{"formula": "GaCuSTe", "sg": "Pm", "case": "2D sheet, 1L", "xc": "PBE+D3(BJ)", "formation energy [eV per atom]": -0.1}
{"formula": "Ga3AlIn2N6", "sg": "P31m", "case": "(10-10) surface, 9.9 Å film", "xc": "r2SCAN", "remark": "doubtful: it includes the strain energy of another functional's geometry", "E_surf [J/m²]": 1.7}
{"formula": "ordered CdTe₀.₇₅Se₀.₂₅", "sg": "P4̄3m", "xc": "PET-MAD-S 1.6 (machine-learned potential)", "v_t (polycrystal) [km s⁻¹]": 1.552, "Debye temperature (elastic) [K]": 160.9}
{"formula": "α-dicobalt silicide", "case": "(001) surface, 3.5 Å thick film", "xc": "PBEsol", "mean distance to the closest neighbouring atom [Å]": 2.282, "film thickness (nucleus to nucleus) [Å]": 2.381, "minimum distance between any two atoms [Å]": 2.222}
{"formula": "AlIn₂P₂As", "sg": "P3m1", "case": "(112̄0) surface, 6.2 Å thick film", "xc": "PBE", "E_surf [J/m²]": 0.6}
{"formula": "disilicon dinitride oxide", "sg": "Cmc2₁", "case": "As_O, 1/6 substitution", "xc": "PBEsol+D3", "remark": "doubtful: it includes the strain energy of another functional's geometry", "substitution energy [eV]": 6.7}
{"formula": "NiRe₃", "case": "(0001)-oriented slab, approx. thickness 9 Å, Pd instead of the outermost Ni", "xc": "PBE", "E_vac − E_F [eV]": 5.3}
{"formula": "AlCu₂ScO₄", "sg": "C2/m", "xc": "PBEsol", "K_0 [GPa]": 161}